Simulation summary

r2SCAN+U predicts that Fe<sub>22</sub>O<sub>40</sub>Zn<sub>7</sub> (No. 1) has a highest magnetic moment on any atom of 4.00 Bohr magnetons, a saturation magnetization of 1.09 T and a min(E<sub>non</sub>-FM) − E<sub>FM</sub> of -121 meV per magnetic atom.

r2SCAN gives In<sub>3</sub>MoO<sub>6</sub> (No. 206) a bulk elastic modulus of 179 GPa.

r2SCAN+U+rVV10 predicts that Bi<sub>2</sub>Fe<sub>2</sub>O<sub>5</sub> (No. 147) has a density of 8.08 g cm⁻³, a formation energy ΔE<sub>cp</sub> relative to the most competing phases of 99 meV atom⁻¹ and a DOS(E<sub>F</sub>) of 0.04 per eV per atom.

r2SCAN predicts that Cr<sub>2</sub>Zn (No. 164) has a shear modulus of 46 GPa and a Young's modulus (Y) of 115 GPa.

r2SCAN+rVV10 gives AgCuPtS<sub>2</sub> (No. 3) a magnetic moment per atom of 0.0 μB/atom.

r2SCAN gives CaMg<sub>3</sub>Nb<sub>5</sub> (No. 12) a density of 4.88 g cm⁻³, a formation energy ΔE<sub>cp</sub> relative to the most competing phases of 75 meV atom⁻¹, a cohesion energy of 4.34 eV per atom and a DOS(E<sub>F</sub>) of 0.97 per eV per atom.

As measured, O7Y2Zr2 (Fm-3m) has a formation enthalpy of -985.18 kcal/mol (298 K). r2SCAN gives O<sub>7</sub>Y<sub>2</sub>Zr<sub>2</sub> (No. 2) an E<sub>form</sub> of -3.8 eV per atom.

r2SCAN+U predicts that Cu5I2O12 (C2/m) has a shear modulus of 32 GPa and a Young's modulus (Y) of 79 GPa.

PBEsol+DMFT at 600 K with a fixed double counting predicts that L10 CoNi (double counting: fixed, bands: pbesol, kelvin: 600) has a relative DMFT spectral weight of the magnetic ions at the poorer gap edge (taken as 0 for no gap or a gap set by a wide band) of 0.00 %.

Experiment gives P2SnZn (I-42d) a bulk modulus of 69.4 GPa (chalcopyrite, 298 K). r2SCAN+rVV10 gives chalcopyrite P<sub>2</sub>SnZn a bulk elastic modulus of 76 GPa.

r2SCAN predicts that GeY<sub>7</sub> (No. 63) has a calculated band gap E<sub>g</sub> of 0.0 eV.

r2SCAN+U gives GaTiO3 (Pbam) a density of 5.11 g cm⁻³ and a formation energy ΔE<sub>cp</sub> relative to the most competing phases of 57 meV atom⁻¹.

r2SCAN+U predicts that YCoMnF7 (P21/c) has a highest magnetic moment on any atom of 4.25 Bohr magnetons, a saturation magnetization of 0.00 T and a min(E<sub>non</sub>-FM) − E<sub>FM</sub> of -15 meV per magnetic atom.

r2SCAN+rVV10 predicts that B<sub>4</sub>Sb<sub>3</sub>Zn (No. 1) has an E<sub>form</sub> of 0.1 eV per atom.

r2SCAN gives Ba<sub>2</sub>CoCuN<sub>2</sub> (No. 13) a density of 5.71 g cm⁻³, a formation energy ΔE<sub>cp</sub> relative to the most competing phases of 5 meV atom⁻¹ and a cohesion energy of 4.23 eV per atom.

r2SCAN+U predicts that α-NiMoO4 (C2/m) (remark: the magnetic order is undecided) has a magnetic moment per atom of 0.3 μB/atom.